Simulation summary

Calculations on ScInN2 (Pmmm) with r2SCAN meta-GGA yield an energy of formation of -1.06 eV/atom.

Calculations on TaW2N3 (R32, #155) with PET-OMAD-S (machine-learned potential) yield a bulk modulus of 351 GPa.

Calculations on carborundum (Imm2, #44) with B3LYP yield a calculated smallest direct gap of 3.177 eV. In the lab, SiC (cubic, F-43m) shows a smallest direct gap of 6.0 eV (300 K).

With r2SCAN meta-GGA, we obtain for wolframite indium orthoniobate a calculated smallest direct gap of 3.885 eV.

With GGA-PBEsol, we obtain for LiSn2Br5 (P1, #1) a hole mass (harmonic mean over directions) of 0.585 m_e.

Calculations on L12 MnPt3 (Pm-3m) (+0.8% biaxial strain in the (110) plane) with GGA-PBEsol yield a density of states within about 0.2 eV of the Fermi level of 0.824 states/eV per atom, a mean Fermi velocity of 4.019 10⁵ m/s, a spin polarisation near the Fermi level of 29.05 %, a largest spin moment on one atom of 3.783 μB, an energy relative to the unstrained cell of 2.496 meV/atom and a mean in-plane stress, positive in tension of 3.354 GPa. When unstrained MnPt3 (Cu3Au type, Pm-3m) is measured, the ordered moment is 3.64 μB (for Mn).

With rSCAN, we obtain for Ca2AuAs (Fm-3m) a calculated band gap of 0.43 eV.

Calculations on GaSiIO6 (P312, #149) with HLE17 yield a mean electron mass of 0.55 m_e.

With HISS+SOC, we obtain for Sc2Te2S (C2/c, #15) a calculated band gap of 0.65 eV.

With r2SCAN meta-GGA, we obtain for In2SnS (I-42d) (+1.5% uniaxial strain along [110]) an energy relative to the unstrained cell of 1.140 meV/atom and a uniaxial stress, positive in tension of 0.780 GPa.

With TM, we obtain for GeSn3O8 (Pmmm, #47) (remark: doubtful: it includes the strain energy of another functional's geometry) an energy of formation of -1.79 eV/atom.

With MACE-MPA-0 (machine-learned potential), we obtain for ZrBiSe (Immm, #71) a volume of 25.1 Å³/atom.